DFT results

Rb2AsS3 in C2/m; diffusion Monte Carlo on cohesion (with LDA's fixed nodes, against r²SCAN); correction by diffusion Monte Carlo to the cohesive energy: 0.03 eV per atom
KSbTeO6 in P-31c; diffusion Monte Carlo on cohesion (with LDA's fixed nodes, against r²SCAN); correction by diffusion Monte Carlo to the cohesive energy: -0.12 eV per atom